DFT results

Formula & Case & Theory & Remark & Apparent activation energy relative to the gas-phase reactant [eV] \\
\hline
reaction Ru(cymene)(chd)* → Ru(cyclo[C(CH(CH3)2)CHCHC(CH2)CHCH])(chd)* + H* on Ru(0001) precovered with 0.6 cymene per nm² & 1.59 nm² cell, chd: 1,3-cyclohexadiene, cymene: p-cymene & RPBE//rev-vdW-DF2 & any barrier to entering the layer is left out & 2.15 \\
MoOCl4* dissociation to MoOCl3* + Cl* on O/Mo(110) with 10.7 O atoms/nm² & simulation cell of 1.12 nm² in the surface plane & optB88-vdW//rev-vdW-DF2 & the same calculation in rev-vdW-DF2 missed its lab check on clean surfaces' barriers; the layer has a lower arrangement that the search missed; the barrier may be far too high, as the path may not begin at the reactant's lowest pose; the layer rearranges into a higher form than its reference, and a lower one may exist; a lower path, on which other bonds change too, may exist & -2.42 \\